Task: estimate the r²SCAN result for Fe$_{2}$LuSiC (space group Cmcm, orthorhombic).
Answer: density 8.35 g/cm³, energy above competing phases -21 meV/atom, cohesive energy 5.64 eV/atom and states at Fermi level 0.33 per eV per atom

Q: What does r²SCAN+DMFT on the frontier bands at 600 K, paramagnetic give for RhLi$_{2}$O$_{3}$ (space group C2/m, monoclinic) (bands: r2scan, kelvin: 600)?
A: The paramagnet's lasting local moment along one axis by DMFT on the frontier bands is 1 μB.

Q: What does HSE06 give for AlMgH$_{5}$ (space group P2$_{1}$/c, monoclinic)?
A: The calculated least direct gap is 3.87 eV.

Q: What does r²SCAN+U give for MoTiCrAuO$_{6}$ (space group P1, triclinic)?
A: The largest atomic moment is 2.46 μB, the magnetisation is 0.00 T and the lead of parallel spins over the best other order is -2 meV per magnetic atom.

Q: What does r²SCANh give for Be$_{2}$MgH$_{6}$ (space group C2/c, monoclinic)?
A: The magnetic moment is 0.00 μB per atom.

Q: What does r²SCAN give for CaNb2S6 (space group P1)?
A: The density is 3.31 g/cm³, the energy above competing phases is 63 meV/atom, the cohesive energy is 4.94 eV/atom and the states at Fermi level is 0.23 per eV per atom.

Q: What does r²SCAN+rVV10 give for TiAg$_{5}$S$_{4}$ (space group P-1, triclinic)?
A: The volume is 18.8 Å³ per atom.

Task: estimate the r²SCAN result for Co$_{2}$Mn$_{3}$Ge$_{5}$ (space group P-3m1, trigonal).
Answer: largest atomic moment 3.56 μB, magnetisation 0.91 T, size of the spin polarisation at Fermi level 3 % and lead of parallel spins over the best other order 12 meV per magnetic atom

Q: What does r²SCAN give for W2RhZn (space group P4/nmm)?
A: The magnetic moment is 0.00 μB per atom.

Task: estimate the r²SCAN+U result for Fe$_{2}$ZnF$_{8}$ (space group P-4, tetragonal).
Answer: density 3.82 g/cm³ and energy above competing phases 55 meV/atom

Q: What does r²SCAN give for HfZn$_{4}$N$_{4}$ (space group P1, triclinic)?
A: The density is 7.71 g/cm³, the energy above competing phases is 85 meV/atom and the cohesive energy is 3.94 eV/atom.

Q: What does r²SCAN give for Al$_{3}$Ni$_{2}$Si (space group P4/nmm, tetragonal)?
A: The magnetic moment is 0.00 μB per atom.

Q: What does HSE06 give for Tc$_{2}$Fe$_{2}$Mg$_{2}$O$_{9}$ (space group P-3c1, trigonal)?
A: The formation energy is -1.97 eV per atom.

Q: What does r²SCAN+U give for AlVO$_{5}$B (space group Cmc2$_{1}$, orthorhombic)?
A: The density is 3.77 g/cm³ and the energy above competing phases is 141 meV/atom.

Q: What does r²SCAN give for the (001) face of Ba$_{2}$GeS$_{4}$ (space group Pnma, orthorhombic)?
A: The ionization energy is 4.75 eV.

Q: What does HSE06 give for Hf$_{5}$Pt$_{2}$Ni$_{3}$Ac$_{4}$Ge$_{4}$As$_{2}$F$_{10}$ (space group R3m, rhombohedral)?
A: The formation energy is -2.51 eV per atom.

Task: estimate the r²SCAN result for the (11-28) face of NiZr$_{2}$As$_{2}$ (space group P6$_{3}$/mmc, hexagonal) (ISPIN = 1).
Answer: surface energy 1.44 J/m²

Q: What does r²SCAN+rVV10 give for the (0001) face of BiSnHgAgSr$_{2}$ (space group P3m1, trigonal)?
A: The surface energy is 0.92 J/m².

Task: estimate the a learned potential, on a structure that the potential relaxed and DFT didn't result for Li4SbN3 (space group C2).
Answer: volume by a learned potential, on a structure that it relaxed and DFT didn't 10.51 Å³ per atom, formation energy by a learned potential, on a structure that it relaxed and DFT didn't -0.310 eV per atom and energy above rivals by a learned potential, on a structure that it relaxed and DFT didn't 166 meV per atom

Task: estimate the r²SCAN result for Ru$_{2}$TiCrBa$_{3}$RbO$_{12}$ (space group Cmme, orthorhombic) (remark: the magnetic order is undecided).
Answer: magnetic moment 0.15 μB per atom

Task: estimate the r²SCAN result for Sn$_{2}$MgBaSe$_{6}$ (space group P2$_{1}$/c, monoclinic).
Answer: volume 31.6 Å³ per atom

Task: estimate the r²SCAN+rVV10 result for VCu$_{3}$S$_{3}$ (space group C2/m, monoclinic).
Answer: largest atomic moment 1.93 μB, magnetisation 0.21 T, size of the spin polarisation at Fermi level 96 % and lead of parallel spins over the best other order 15.8 meV per magnetic atom

Task: estimate the r²SCAN result for TiIn$_{2}$CaO$_{6}$ (space group P4$_{2}$/mnm, tetragonal).
Answer: density 5.34 g/cm³, energy above competing phases 253 meV/atom and cohesive energy 5.26 eV/atom

Q: What does r²SCAN give for GaZn$_{2}$Sc (space group Cmcm, orthorhombic)?
A: The formation energy is -0.44 eV per atom.

Q: What does r²SCAN give for NbGaO$_{2}$ (space group P2$_{1}$/m, monoclinic)?
A: The formation energy is -2.04 eV per atom.

Q: What does a test of r²SCAN's magnetic order (no splitting calculated) give for MoPO4·H2O (space group C2/c, No. 15) (remark: not an altermagnet)?
A: The mean altermagnetic splitting in HSE06 is 0.000 eV.

Q: What does r²SCAN give for ZnRhTa$_{2}$ (space group C2/m, monoclinic)?
A: The volume is 15.7 Å³ per atom.

Q: What does r²SCAN give for Pt$_{7}$Ni$_{9}$ (space group R-3m, rhombohedral)?
A: The shear modulus is 103 GPa and the Young's modulus is 267 GPa.

Q: What does r²SCAN give for o-MnTbO$_{3}$ (remark: 4f moments left out)?
A: The largest atomic moment is 3.23 μB, the magnetisation is 0.00 T and the lead of parallel spins over the best other order is -6 meV per magnetic atom.

Q: What does r²SCAN give for PtZnO$_{2}$ (space group Pmna, orthorhombic)?
A: The magnetic moment is 0.00 μB per atom.

Q: What does r²SCAN+rVV10 give for TaScO$_{3}$S (space group P-1, triclinic)?
A: The calculated band gap is 1.95 eV.

Q: What does r²SCAN give for the (21-32) face of Co$_{2}$Fe$_{3}$Y (space group P6/mmm, hexagonal)?
A: The surface energy is 2.12 J/m².